Computed values

According to B2GP-PLYP-D3(BJ)//ωB97X-D3(BJ), gaseous CoCp(CO)(SMe2) (name: carbonyl(cyclopentadienyl)(dimethyl sulfide)cobalt) (remark: a ground state's spin is unsure) has an electronic energy of the triplet relative to the singlet of 1.67 eV.